Computed values

DFT (r2SCAN) run on SrLa14Y (P4/mmm) finished: states at the Fermi level per eV per atom of its element (Sr 4d) = 0.52, states at the Fermi level per eV per atom of its element (La 5d) = 0.96, states at the Fermi level per eV per atom of its element (La 4f) = 0.11, states at the Fermi level per eV per atom of its element (Y 4d) = 1.20
r2SCAN+U run on CaFeAs₂O₇ (P2₁/c) finished: electron density of states mass = 0.48 m_e, effective density of conduction states at 300 K = 8.3e+18 per cm³, distance to the next conduction band of its spin = 0.81 eV, hole density of states mass = 27 m_e, effective density of valence states at 300 K = 3.6e+21 per cm³, distance to the next valence band of its spin = 0.00 eV
DFT (r2SCAN) run on MgZrRuSn (F4̄3m) finished: volume = 17.8 Å³ per atom
DFT (r2SCAN) run on Nb₃Se₄ (C2/m) finished: net moment = 0.00 μB per atom
DFT (r2SCAN) run on CaY₂ZrAs₄ (P2/m) finished: volume = 23.7 Å³ per atom
DFT (r2SCAN) run on Hf₂Rh₃Ir₃ (Pmmm) finished: elastic constant (C11) = 406 GPa, elastic constant (C12) = 216 GPa, elastic constant (C13) = 190 GPa, elastic constant (C22) = 395 GPa, elastic constant (C23) = 201 GPa, elastic constant (C33) = 409 GPa
DFT (r2SCAN) run on LaCuAlGe₂ (I4̄m2) finished: density = 6.43 g/cm³
r2SCAN shifted to the HSE06 gap + SOC run on Li3At2Cl (Imm2) finished: refractive index at 589 nm (along a) = 1.95, refractive index at 589 nm (along b) = 1.95, refractive index at 589 nm (along c) = 1.96
r2SCAN+rVV10 run on BiRh₂Te₂ (P6₃/mmc) finished: reflectance (450 nm) = 50 %, reflectance (550 nm) = 59 %, reflectance (633 nm) = 58 %, reflectance (650 nm) = 59 %
r2SCAN+rVV10 run on C₁₃H₁₀N₂O₃ (P1̄) finished: electron density of states mass = 3.1 m_e, effective density of conduction states at 300 K = 1.4e+20 per cm³, distance to the next conduction band = 0.14 eV, hole mass = 10 m_e, hole density of states mass = 7.2 m_e, effective density of valence states at 300 K = 4.9e+20 per cm³
hybrid DFT (HSE06) run on Rb₂MoIBr₅ (I4mm) finished: calculated band gap = 1.15 eV
DFT (r2SCAN) run on Tm₂Ni₃Si₅ (Ibam) finished: energy of formation = -0.81 eV per atom
DFT (r2SCAN) run on SrCaAs₂O₇ (P1̄) finished: mean Bader basin volume (Sr) = 17.2 Å³, mean Bader basin volume (Ca) = 11.9 Å³, mean Bader basin volume (As) = 7.7 Å³, mean Bader basin volume (O) = 15.7 Å³
DFT (r2SCAN) run on TiV₂Rh₅ (Pbam) finished: volume = 13.9 Å³ per atom
DFT (r2SCAN) run on Ca₂TiO₄ (Pnma) finished: elastic constant (C44) = 46.1 GPa, elastic constant (C55) = 51.3 GPa, elastic constant (C66) = 42.3 GPa
DFT (r2SCAN) run on Fe₂Co₂Ni₂GaAl (P4̄m2) finished: field gradient's asymmetry (Ga) = 0.00, quadrupole coupling size (Ga) = 0.769 MHz, highest NQR line (Ga) = 0.384 MHz, field gradient Vzz (Al) = -0.06 ×10²¹ V/m², field gradient's asymmetry (Al) = 0.00, quadrupole coupling size (Al) = 0.200 MHz